Calculated properties

* gaseous B(AsH3), name: (arsine)boron: binary-encounter-Bethe (BEB) theory on Hartree-Fock orbitals with an ωB97M-V threshold (remark: this method missed its lab check) peak total electron-impact ionization cross section 8.10 Å²
* gaseous Ge(NH2)(dmamp), name: amido(1-dimethylamino-2-methyl-2-propoxo)germanium: binary-encounter-Bethe (BEB) theory on Hartree-Fock orbitals with an ωB97M-V threshold (remark: this method missed its lab check) peak total electron-impact ionization cross section 24.8 Å²
* gaseous MoCpBr2, name: dibromo(cyclopentadienyl)molybdenum: binary-encounter-Bethe (BEB) theory on G0W0 levels//ωB97X-D3(BJ) (remark: not checked against measurements) peak total electron-impact ionization cross section 26.3 Å², electron energy at the peak of the ionization cross section 66 eV
* gaseous W(iPr)F5, name: pentafluoro(isopropyl)tungsten: binary-encounter-Bethe (BEB) theory on G0W0 levels//ωB97X-D3(BJ) (remark: not checked against measurements) peak total electron-impact ionization cross section 18.1 Å², electron energy at the peak of the ionization cross section 97 eV
* gaseous BMe2F, name: fluorodimethylborane: binary-encounter-Bethe (BEB) theory on Hartree-Fock orbitals with an ωB97M-V threshold (remark: this method missed its lab check) peak total electron-impact ionization cross section 8.22 Å²
* gaseous Mg(OH)(OMe), name: hydroxo(methoxo)magnesium: binary-encounter-Bethe (BEB) theory on Hartree-Fock orbitals with an ωB97M-V threshold (remark: this method missed its lab check) peak total electron-impact ionization cross section 9.10 Å²
* gaseous AsH(vinyl), name: hydrido(vinyl)arsenic: binary-encounter-Bethe (BEB) theory on G0W0 levels//ωB97X-D3(BJ) (remark: this method missed its lab check) peak total electron-impact ionization cross section 9.93 Å²
* gaseous As(NH2)3, name: triaminoarsine: binary-encounter-Bethe (BEB) theory on Hartree-Fock orbitals with an ωB97M-V threshold (remark: this method missed its lab check) peak total electron-impact ionization cross section 11.2 Å²
* gaseous GeMeF2, name: difluoro(methyl)germanium: binary-encounter-Bethe (BEB) theory on G0W0 levels//ωB97X-D3(BJ) (remark: this method missed its lab check) peak total electron-impact ionization cross section 8.24 Å²
* gaseous AlMe2(NH2), name: amidodimethylaluminium: binary-encounter-Bethe (BEB) theory on Hartree-Fock orbitals with an ωB97M-V threshold (remark: this method missed its lab check) peak total electron-impact ionization cross section 11.6 Å²
* gaseous BClI2, name: chlorodiiodoborane: binary-encounter-Bethe (BEB) theory on Hartree-Fock orbitals with an ωB97M-V threshold (remark: this method missed its lab check) peak total electron-impact ionization cross section 14.6 Å²
* gaseous BCl(OEt), name: chloro(ethoxo)boron: binary-encounter-Bethe (BEB) theory on Hartree-Fock orbitals with an ωB97M-V threshold (remark: this method missed its lab check) peak total electron-impact ionization cross section 11.3 Å²
* gaseous SbBr, name: antimony monobromide: binary-encounter-Bethe (BEB) theory on G0W0 levels//ωB97X-D3(BJ) (remark: this method missed its lab check) peak total electron-impact ionization cross section 9.67 Å²
* gaseous POBr3, name: tribromooxophosphorus: binary-encounter-Bethe (BEB) theory on G0W0 levels//ωB97X-D3(BJ) (remark: this method missed its lab check) peak total electron-impact ionization cross section 16.1 Å²
* gaseous Mn(NH2)(CO)3, name: amidotricarbonylmanganese: binary-encounter-Bethe (BEB) theory on Hartree-Fock orbitals with an ωB97M-V threshold (remark: not checked against measurements) peak total electron-impact ionization cross section 13.3 Å², electron energy at the peak of the ionization cross section 98 eV
* gaseous IrCp(vtms)(CO), name: carbonyl(cyclopentadienyl)(vinyltrimethylsilane)iridium: binary-encounter-Bethe (BEB) theory on G0W0 levels//ωB97X-D3(BJ) (remark: not checked against measurements) peak total electron-impact ionization cross section 41.4 Å², electron energy at the peak of the ionization cross section 71 eV